When orthorhombic Ti2B3 in Cmcm, #63 is calculated with GGA-PBEsol, the net spin moment is 0.00 μB per atom.

When cubic ordered SrMg0.75Hg0.25 in Im-3m, #229 is calculated with r²SCAN, the formation enthalpy is -0.16 eV per atom.